formula  case  method  remark  transition-state energy referenced to the reactants at infinite separation [eV]  energy barrier with respect to the adsorbed state [eV]  TS energy on the inhibited surface relative to that on the uninhibited surface, each at its best site [eV]
amorphous SiO<sub>2</sub> film surface with an areal OH density of 4.1/nm²  reaction O-H* + Ru(PhEt)(Et-chd) → O-Ru(PhEt)(Et-chd·H)* (Ru(PhEt)(Et-chd) = (1-ethyl-1,4-cyclohexadiene)(ethylbenzene)ruthenium) at a full inhibitor layer of acetic acid (bound by AcOH + OH* → C2H3O2* + H2O; 3.4 per nm²), 1.45 nm² cell  HSE06-D3(BJ)//r2SCAN+rVV10  not checked against measurements; a spectator ligand has slipped on or left its metal; an unconfirmed saddle; one patch of a glass that a learned potential made; the slab has a lower form  2.12  2.98  2.93